Computed values

Within PBEsol, the band of the rock of CH3 bonded to Si (the highest in wavenumber of 3 such; 3 modes per cell) at the reacting site before the step O-SiMe3* + SiH2Cl2 → O-SiH2Cl* + SiMe3Cl (earlier: SiMe3(NMe2) binds at O-H and loses NMe2 as HNMe2) on α-cristobalite SiO₂(101) surface with 4.9 single silanol groups per nm² (in-plane cell area of 1.6 nm²) (remark: not checked against measurements; rough, from few k-points) is found to have an IIR per cell (in-plane, x + y) of 380 km/mol.